Calculated properties

We ran HSE06+D3 on C10H8Br2F2Sb2Pt (space group P-1, triclinic) ((100) biaxial strain, ε = -1%) and found that its unit cell dimension a is 4.020 Å, its cell length b is 8.740 Å, its lattice parameter c is 9.952 Å, its D_calc is 3.663 g cm⁻³, its mean nearest-neighbour (NN) spacing is 1.355 Å and its shortest C–X distance (X in the first shell) is 1.080 Å.

When C8H8N2Se2 (space group C2/c) (at 3 GPa) is calculated with TASK, the CBM effective mass is 1.02 m_0.

We ran DFT (PBEsol) on In2GaAl2BAs6 (space group P1, triclinic) (Cm ordering, 30% unlike pairs) and found that its average volume per atom is 22.7 Å³/atom.

When MgCoNi3O8 (space group R-3m) (+3% biaxial strain in the (11-20) plane) is calculated with DFT (PBEsol), the mean density of states in a window of roughly ±0.4 eV centred on EF is 0.680 states/eV per atom, the strain energy is 11.60 meV per atom and the mean in-plane stress σ∥ (positive = tensile) is 5.926 GPa.

We ran SCAN+rVV10 on rock-salt YAs (space group Fm-3m) (on the lattice of NpAs) and found that its calculated band gap is 0.00 eV.

We ran mBEEF on intermetallic BaCaBi (space group P4/nmm, tetragonal) (fixed BaCaSb cell) and found that its calculated band gap is 0.00 eV.

When BaGe2As2 (space group P42mc, tetragonal) (sheared by +4.5% between the [001] and [100] axes) is calculated with DFT (PBEsol), the strain energy is 5.133 meV per atom and the shearing stress is 1.384 GPa.

We ran DFT (r2SCAN) on HfGeO4 (hafnium germanate) (space group I-4m2, tetragonal) and found that its D_calc is 7.161 g cm⁻³, its mean nearest-neighbour (NN) spacing is 1.923 Å, its unit cell dimension a is 3.813 Å, its lattice parameter c is 10.05 Å and its mean bond length between the Ge site and its 6 nearest neighbours is 1.922 Å.